Simulation summary

Task: estimate the PBEsol+SOC result for Ag3 Dy1 Ga2 (No. 191).
Answer: highest spin magnetic moment among all atomic sites 4.440 μB and maximum magnitude of the site-projected orbital moment 2.577 μB